First-principles data

We ran ωB97X-D3(BJ) on the reactant complex (RC) of the protolysis Ru(OH)Cl3(g) + H2O(g) → Ru(OH)2Cl2(g) + HCl(g) (singlet state) and found that its Ru-Cl internuclear distance for the bond broken in going from reactants to products is 2.19 Å, its MBO(Ru–Cl) for the bond broken during the reaction is 1.00, its H-O internuclear distance for the bond broken in going from reactants to products is 0.97 Å, its MBO(H–O) for the bond broken during the reaction is 0.95, its d(Ru–O) for the bond formed by the reaction is 2.19 Å and its Ru–O Mayer BO (bond made in the reaction) is 0.36. When the etch step (*NH)(*O)SiF2 + HF(g) → (*NH)SiF3 + *OH (HF breaking the Si-O back bond; once the site has reacted with 1 HF) on amorphous Si2N2O with NH2, OH and NH surface densities of 1.7, 3.4 and 3.4 nm⁻², respectively (at the Si (initially F 1.58/1.60 Å, O 1.62 Å, N 1.68 Å) where the 1.62 Å bond breaks, 1.18 nm² cell area) is calculated with transition-state theory on r2SCAN+rVV10 (remark: this method missed its lab check on barriers; a higher saddle may lie on the way; its edge-sharing tetrahedra may be unusually reactive; one patch of a glass that a learned potential made; one site of one small amorphous model; the surface is metastable, as it has a lower form), the log10 of the elementary-step rate per free surface site in s⁻¹ from the gas at p = 1 Torr and T = 250 °C is -6.6, the log10 of the elementary-step rate per free surface site in s⁻¹ from the gas at p = 1 Torr and T = 600 °C is -3.2, the log10 of the forward rate constant (s⁻¹) at 25 °C, starting from the adsorbed reactant is -19.6, the log10 of the forward rate constant (s⁻¹) at 250 °C, starting from the adsorbed reactant is -5.9 and the log10 of the forward rate constant (s⁻¹) at 600 °C, starting from the adsorbed reactant is 1.4. We ran r2SCAN+rVV10 on the band of the O-H stretch of hydrogen-bonded OH bonded to Hf and Si (one mode per cell) at the reacting site before the step O-HfCl3* + O → O-HfOCl2* + Cl (earlier: HfCl4 binds at O-H and loses Cl as HCl) on α-cristobalite SiO2(101) surface with 4.9 single silanol groups per nm² (supercell cross-section 1.6 nm²) (remark: such values missed their lab check in r2SCAN+rVV10) and found that its ω_harm is 3537 cm-1 and its harmonic vibrational frequency upon H-to-D isotopic substitution is 2576 cm-1. When the nitrogen–scandium complex (N_i–Sc_Al) in wurtzite aluminium nitride (P6_3mc) (defect charge of -1) is calculated with r2SCAN (remark: such values missed their lab check), the initial-state N 1s core-level shift ΔEB with respect to the perfect crystal for the atom at 1.0 Å from the defect centre is -0.72 eV, the initial-state N 1s core-level shift ΔEB with respect to the perfect crystal for the atom at 1.5 Å from the defect centre is -0.72 eV, the initial-state N 1s BE shift vs. pristine bulk (one atom at 2.4 Å from the defect center, lower-valued of 2 distinct environments there) is -1.06 eV, the N 1s BE(defective) − BE(pristine), initial state only, single atom, higher-valued of 2 kinds of site at 2.4 Å from the defect centre is -0.92 eV, the initial-state N 1s core-level shift ΔEB with respect to the perfect crystal for the atom at 2.9 Å from the defect centre is -1.06 eV and the initial-state N 1s BE shift vs. pristine bulk (one atom at 3.1 Å from the defect center, lower-valued of 2 distinct environments there) is -0.87 eV.